{"formula": "the gas-phase reaction MoH2Cp2 + Si(NH2)3 → MoHCp2 + SiH(NH2)3", "case": "second reactant: a molecular model of a K centre, which is a threefold Si with an unpaired electron; surface modeled: silicon nitride", "xc": "r2SCAN-D4//ωB97X-D3(BJ)", "remark": "not checked against measurements", "activation enthalpy at 298 K relative to the separated reactants on the doublet surface [kJ/mol]": -36.2}
{"formula": "gas-phase reaction WO2Cl2 + HF → WO2FCl + HCl", "xc": "ωB97M-V//PBE0-D3(BJ)", "remark": "not checked against measurements; the barrier from the reactants' complex may be much higher", "ΔH^‡ at 298 K for one step, referenced to isolated reactants [kJ/mol]": 39.8, "one-step free-energy barrier at T = 298 K and p = 1 bar, measured from the isolated reactants [kJ/mol]": 82, "one-step free-energy barrier at T = 500 K and p = 1 bar, measured from the isolated reactants [kJ/mol]": 112, "one-step free-energy barrier at T = 700 K and p = 1 bar, measured from the isolated reactants [kJ/mol]": 142}
{"formula": "gas-phase reaction SiH2Cl2 + NH3 → SiHCl2(NH2) + H2", "xc": "ωB97M(2)//PBE0-D3(BJ)", "remark": "not checked against measurements; the barrier from the reactants' complex may be much higher", "ΔH^‡ at 298 K for one step, referenced to isolated reactants [kJ/mol]": 151.5}
{"formula": "the gas-phase reaction Zr(MeCp)Et3 → Zr(MeCp)HEt2 + C2H4", "xc": "ωB97M(2)//ωB97M-V", "remark": "not checked against measurements; the saddle lies below the separated products", "one-step enthalpic barrier at 298 K [kJ/mol]": 95.4}
{"formula": "gas-phase reaction TiCp2Me2 + H2O → TiCp2Me(OH) + CH4", "xc": "ωB97M(2)//PBE0-D3(BJ)", "remark": "not checked against measurements; the barrier from the reactants' complex may be much higher", "ΔH^‡ at 298 K for one step, referenced to isolated reactants [kJ/mol]": 76.0}
{"formula": "gas-phase reaction Te(OMe)2 + H2O → Te(OH)(OMe) + MeOH", "xc": "ωB97M(2)//PBE0-D3(BJ)", "remark": "not checked against measurements; the barrier from the reactants' complex may be much higher", "ΔH^‡ at 298 K for one step, referenced to isolated reactants [kJ/mol]": 53.0}
{"formula": "the gas-phase reaction SiCl3(CH2CH2CH3) + Si(NH2)4 → SiCl2(NH2)(CH2CH2CH3) + SiCl(NH2)3", "case": "second reactant: a molecular model of an amino group; surface modeled: silicon nitride", "xc": "r2SCAN-D4//ωB97X-D3(BJ)", "remark": "not checked against measurements; part of the path wasn't followed, so the barrier may be higher", "enthalpy barrier at 298 K with respect to the free reactants on the singlet potential energy surface [kJ/mol]": 68.4}
{"formula": "bimolecular gas-phase addition step H₂ + WO₂Cl₂ → WH(O)(OH)Cl₂", "xc": "PW6B95-D3(BJ)//ωB97X-D3(BJ)", "remark": "not checked against measurements", "enthalpy barrier at 298 K with respect to the free reactants on the singlet potential energy surface [kJ/mol]": 152.9}
{"formula": "bimolecular gas-phase abstraction step H + ZrF₄ → ZrF₃ + HF", "xc": "ωB97M-V//ωB97X-D3(BJ)", "remark": "this method missed its lab check on activation energies", "activation enthalpy at 298 K relative to the separated reactants on the doublet surface [kJ/mol]": 90.9}
{"formula": "vapor-phase ligand metathesis of HfF₄ with SiH₂Cl₂ giving HfClF₃ and SiH₂ClF", "xc": "CCSD(T)//ωB97X-D3(BJ)", "remark": "not checked against measurements; its basis overbinds saddles with such heavy atoms, so the barrier is probably too low", "enthalpy barrier at 298 K with respect to the free reactants on the singlet potential energy surface [kJ/mol]": 27.7}
{"formula": "gas-phase reaction As(OEt)3 + NH3 → As(NH2)(OEt)2 + EtOH", "xc": "PBE0-D3(BJ)", "remark": "not checked against measurements; the barrier from the reactants' complex may be much higher", "ΔH^‡ at 298 K for one step, referenced to isolated reactants [kJ/mol]": 77.7, "ΔS‡ (298 K, 1 bar), one step, relative to separated reactants [J/(mol K)]": -162}
{"formula": "gas-phase reaction HfCl4 + Si(OH)(OSiH3)3 → Hf(OH)Cl3 + SiCl(OSiH3)3", "case": "second reactant: a molecular model of a lone silanol; surface modeled: silica", "xc": "PW6B95-D3(BJ)//ωB97X-D3(BJ)", "remark": "not checked against measurements; the saddle lies below the separated products; another of the model's groups binds in the highest saddle, which may lie too low", "enthalpy barrier at 298 K with respect to the free reactants on the singlet potential energy surface [kJ/mol]": -1.8}
{"formula": "the gas-phase reaction RuCpEt(CO)2 + NH3 → RuEt(NH2)(CO)2 + CpH", "xc": "ωB97M(2)//ωB97M-V", "remark": "not checked against measurements; the saddle lies below the separated products; the barrier from the reactants' complex may be much higher", "ΔH^‡ at 298 K for one step, referenced to isolated reactants [kJ/mol]": 179.8}
{"formula": "gas-phase reaction CH3CH2SH + cyclo[OSiH2OSiH2] → CH3CH2SSiH2OSiH2OH", "case": "second reactant: a molecular model of a siloxane ring of two Si; surface modeled: silica", "xc": "PW6B95-D3(BJ)//ωB97X-D3(BJ)", "remark": "not checked against measurements", "enthalpy barrier at 298 K with respect to the free reactants on the singlet potential energy surface [kJ/mol]": 75.8}
{"formula": "gas-phase proton-transfer reaction TaF₅ + H₂O₂ → Ta(OOH)F₄ + HF", "xc": "PBE0-D3(BJ)//ωB97X-D3(BJ)", "remark": "the same calculation in ωB97M-V missed its lab check on activation energies; the saddle lies below the separated products", "enthalpy barrier at 298 K with respect to the free reactants on the singlet potential energy surface [kJ/mol]": 14.0}
{"formula": "gas-phase reaction CH3NH2 → CH2NH + H2", "xc": "ωB97M(2)//PBE0-D3(BJ)", "remark": "the same calculation in ωB97M-V missed its lab check on main-group barriers", "enthalpy barrier at 298 K for one step [kJ/mol]": 438.5}